Calculated properties

We ran Stillinger-Weber (force field) on CdZnSSe [Pmc2_1] (-1.2% uniaxial strain along [010]) and found that its energy relative to the unstrained cell is 1.039 meV/atom and its uniaxial stress, positive in tension is -1.160 GPa.
When RhCu2Al6 [C2/m] (+2% uniaxial strain along [100], other dimensions held) is calculated with PBE, the energy relative to the unstrained cell is 3.541 meV/atom and the uniaxial stress, positive in tension is 3.489 GPa.
When Mo5Cr2 [Fmmm] (+2% biaxial strain in the (001) plane) is calculated with MACE-MPA-0 (machine-learned potential), the energy relative to the unstrained cell is 15.58 meV/atom and the mean in-plane stress, positive in tension is 8.165 GPa.
We ran LDA on trigonal Se [P3221] (+2% biaxial strain in the (0001) plane) and found that its energy relative to the unstrained cell is 1.636 meV/atom and its mean in-plane stress, positive in tension is 0.809 GPa.
We ran PBE on InAlN2 [P3m1] (+2% biaxial strain in the (11-20) plane, other dimensions held) and found that its energy relative to the unstrained cell is 11.72 meV/atom and its mean in-plane stress, positive in tension is 6.718 GPa.
When TiGeSi [C2/c] (-0.8% biaxial strain in the (001) plane) is calculated with PET-MAD-S 1.6 (machine-learned potential), the energy relative to the unstrained cell is 1.281 meV/atom and the mean in-plane stress, positive in tension is -1.798 GPa.
When a sheet of MoS2 (+1.6% uniaxial strain in its plane, at right angles to a shortest lattice vector) is calculated with SevenNet-l3i5 (machine-learned potential), the energy relative to the unstrained cell is 2.104 meV/atom and the uniaxial stress, positive in tension is 1.432 N/m.
When TiNbGeSi3 [C2] (+0.5% uniaxial strain along [100]) is calculated with PBE (remark: doubtful: it includes the strain energy of another functional's geometry), the energy relative to the unstrained cell is -1.208 meV/atom.
When Na2Zn2SiSe [P4mm] (-1.5% biaxial strain in the (001) plane) is calculated with PET-OMAD-S (machine-learned potential), the energy relative to the unstrained cell is 2.141 meV/atom and the mean in-plane stress, positive in tension is -1.230 GPa.
We ran SevenNet-l3i5 (machine-learned potential) on Ag6SnSb [Pmm2] (+3% biaxial strain in the (001) plane) and found that its energy relative to the unstrained cell is 4.677 meV/atom and its mean in-plane stress, positive in tension is 1.263 GPa.
We ran PET-OMat-S (machine-learned potential) on LuSbAs [C2] (-1.5% uniaxial strain along [010]) and found that its energy relative to the unstrained cell is 2.595 meV/atom and its uniaxial stress, positive in tension is -2.347 GPa.
When ScInN2 [P4/mmm] (+1% uniaxial strain along [110]) is calculated with PET-MAD-S 1.6 (machine-learned potential), the energy relative to the unstrained cell is 0.934 meV/atom and the uniaxial stress, positive in tension is 2.497 GPa.
We ran CHGNet 0.3.0 (machine-learned potential) on LiMoP2O8 [P2_1/c] (-4.5% uniaxial strain along [100], other dimensions held) and found that its energy relative to the unstrained cell is 8.042 meV/atom and its uniaxial stress, positive in tension is -3.957 GPa.
We ran Tersoff (force field) on GeSi7 [R3m] (-0.8% biaxial strain in the (0001) plane) and found that its energy relative to the unstrained cell is 1.629 meV/atom and its mean in-plane stress, positive in tension is -1.668 GPa.
When K2PdC2 [P-3m1] (-0.75% biaxial strain in the (10-10) plane) is calculated with PBE, the energy relative to the unstrained cell is 1.308 meV/atom and the mean in-plane stress, positive in tension is -1.108 GPa.
When InAl2N3 [Cc] (-0.75% biaxial strain in the (001) plane) is calculated with SevenNet-l3i5 (machine-learned potential), the energy relative to the unstrained cell is 1.504 meV/atom and the mean in-plane stress, positive in tension is -2.664 GPa.
We ran EAM (force field) on CoFe [Imma] (+1.6% biaxial strain in the (001) plane) and found that its energy relative to the unstrained cell is 6.054 meV/atom and its mean in-plane stress, positive in tension is 5.129 GPa.
When TaWMo2C4 [P-6m2] (+1.5% uniaxial strain along [1-100]) is calculated with PET-OMat-S (machine-learned potential), the energy relative to the unstrained cell is 1.146 meV/atom and the uniaxial stress, positive in tension is 1.957 GPa.
We ran SevenNet-l3i5 (machine-learned potential) on V6GeSi [Pm-3] (-1.2% uniaxial strain along [001]) and found that its energy relative to the unstrained cell is 0.725 meV/atom and its uniaxial stress, positive in tension is -1.394 GPa.
When ZrMoN2 [P-6m2] (+1.5% biaxial strain in the (0001) plane, other dimensions held) is calculated with MACE-MPA-0 (machine-learned potential), the energy relative to the unstrained cell is 10.06 meV/atom and the mean in-plane stress, positive in tension is 9.123 GPa.
We ran Stillinger-Weber (force field) on Cd5S4Se [Imm2] (+2.4% uniaxial strain along [001]) and found that its energy relative to the unstrained cell is 3.668 meV/atom and its uniaxial stress, positive in tension is 1.965 GPa.
We ran SCAN on orthorhombic perovskite BaTiO3 (+3% uniaxial strain along [010]) and found that its energy relative to the unstrained cell is 7.032 meV/atom and its uniaxial stress, positive in tension is 5.371 GPa.
We ran SevenNet-l3i5 (machine-learned potential) on Fe4O3F5 [Amm2] (-2.25% uniaxial strain along [010], other dimensions held) and found that its energy relative to the unstrained cell is 2.768 meV/atom and its uniaxial stress, positive in tension is -3.261 GPa.
When MoN [P63/mmc] (+1.6% biaxial strain in the (0001) plane) is calculated with PET-OMat-S (machine-learned potential), the energy relative to the unstrained cell is 10.69 meV/atom and the mean in-plane stress, positive in tension is 10.33 GPa.
When ceria (CeO2) [Fm-3m] (+1.5% biaxial strain in the (111) plane, other dimensions held) is calculated with LAK, the energy relative to the unstrained cell is 6.086 meV/atom and the mean in-plane stress, positive in tension is 5.418 GPa.
We ran SevenNet-0 (machine-learned potential) on an isolated sheet of GeSe (+1.5% biaxial strain in its plane) and found that its energy relative to the unstrained cell is 2.407 meV/atom and its mean in-plane stress, positive in tension is 0.569 N/m.
When Ba2ZrTiO6 [P4/mmm] (+3% uniaxial strain along [110], other dimensions held) is calculated with PET-OMat-S+D3(BJ) (machine-learned potential), the energy relative to the unstrained cell is 10.84 meV/atom and the uniaxial stress, positive in tension is 8.059 GPa.
When In3PAsSb [Cm] (-1.2% biaxial strain in the (001) plane) is calculated with PBEsol, the energy relative to the unstrained cell is 2.266 meV/atom and the mean in-plane stress, positive in tension is -1.025 GPa.
We ran GFN1-xTB (tight binding) on an isolated sheet of Mo2SSe3 (-0.75% biaxial strain in its plane) and found that its energy relative to the unstrained cell is 1.109 meV/atom and its mean in-plane stress, positive in tension is -0.748 N/m.
We ran MACE-MPA-0 (machine-learned potential) on W2MoSi6 [C222] (+1.5% uniaxial strain along [100]) and found that its energy relative to the unstrained cell is 4.113 meV/atom and its uniaxial stress, positive in tension is 6.413 GPa.
When Mn2CuAl [Pmmm] (+0.75% shear strain between [010] and [100]) is calculated with MACE-MPA-0 (machine-learned potential), the energy relative to the unstrained cell is 0.264 meV/atom and the shear stress is 0.864 GPa.
We ran PBE+D3(BJ) on WMoS2Se2 [P-6m2] (+3% biaxial strain in the (0001) plane, other dimensions held) and found that its energy relative to the unstrained cell is 25.12 meV/atom and its mean in-plane stress, positive in tension is 6.976 GPa.